First-principles data

crystal  case  functional  remark  F 1s core ionization energy (relative to the vacuum level of the surface with no adsorbate, calibrated using one experimental peak) [eV]
am-Al2O3 with a surface F concentration of 7.2 at./nm²  F atom (bonded to H, and to Al of the surface; donating an H bond to F) of intact adsorbed HF, coverage 0.90 per nm²  HSE06 ΔSCF on r2SCAN+rVV10 geometries  its lab check passed, but had no case like this; one small patch, and a learned potential made the glass; the surface is metastable, as it has a lower form; at best metastable, as a reacted form is lower; a bond of the surface opens  694.18
(101)-oriented α-cristobalite SiO2 with 4.9 × 10¹⁴ surface F atoms/cm²  surface F atom (bonded to Si, and to Al of the adsorbate; 0.4 Å below the adsorbate-free surface's top heavy atom) beside intact adsorbed AlCl3, coverage 0.61 per nm²  PBEsol ΔSCF on r2SCAN+rVV10 geometries  its lab check passed, but had no case like this  694.54
hydroxylated monoclinic HfO2(-111) surface (2.3 terminal OH/nm², 2.3 bridging OH/nm²)  F atom (bonded to C, and to Hf of the surface) of intact adsorbed hexafluoroacetylacetone (enol), coverage 0.76 per nm²  r2SCAN ΔSCF on r2SCAN+rVV10 geometries  its lab check passed, but had no case like this; at best metastable, as a reacted form is lower; a bond of the surface opens  693.04